First-principles data

[DFT (PBEsol)] ScAlN2 (space group C2/m), neutral vacancy on the N sublattice (V(N)) (next to 4 Al and 2 Sc), relative to the pure elements, supercell of 32 atoms: E_f = 3.6 eV